{"formula": "Ir3Rb2CsSe6", "sg": "Cm", "xc": "optB88-vdW", "remark": "doubtful", "conduction-band effective mass [m₀]": 0.35}
{"formula": "LiAgPb2Br6", "sg": "R3", "xc": "PBEsol", "conduction-band effective mass [m₀]": 1.09}
{"formula": "NaClF6", "sg": "R-3", "xc": "vdW-DF3-opt1", "remark": "doubtful", "conduction-band effective mass [m₀]": 2.13}
{"formula": "Zn7MgS8", "sg": "P3m1", "xc": "r²SCAN+D4", "conduction-band effective mass [m₀]": 0.21}
{"formula": "Cd3Mg2S4Se", "sg": "R3m", "xc": "PBEsol+D3(BJ)", "conduction-band effective mass [m₀]": 0.15}
{"formula": "CaKSb", "sg": "P4/nmm", "xc": "r2SCAN", "conduction-band effective mass [m₀]": 0.70}
{"formula": "Cs2RbTeH", "sg": "P4/mmm", "xc": "LMBJ", "conduction-band effective mass [m₀]": 0.51}
{"formula": "VCu2AuSe4", "sg": "P-42m", "xc": "mBEEF", "conduction-band effective mass [m₀]": 1.53}
{"formula": "Al2CaB2O7", "sg": "R32", "xc": "PBEsol", "conduction-band effective mass [m₀]": 0.54}
{"formula": "ZrP2O6F2", "sg": "P-3m1", "xc": "r²SCAN+D3(BJ)", "remark": "doubtful", "conduction-band effective mass [m₀]": 1.13}
{"formula": "BiInNa2I6", "sg": "R3", "xc": "r2SCAN", "remark": "doubtful", "conduction-band effective mass [m₀]": 0.63}
{"formula": "Zn3CdSi2O8", "sg": "R-3m", "xc": "AM05", "conduction-band effective mass [m₀]": 0.30}